Computed values

1. diffusion of the Si self-interstitial along the Σ11 (113)[1-10] symmetric tilt grain boundary in fluorite CoSi2: PBEsol (remark: not checked against measurements; the defect's lowest form includes an antisite, and might come apart) energy change on moving the defect from bulk CoSi<sub>2</sub> to the boundary (negative if energetically favourable) -0.06 eV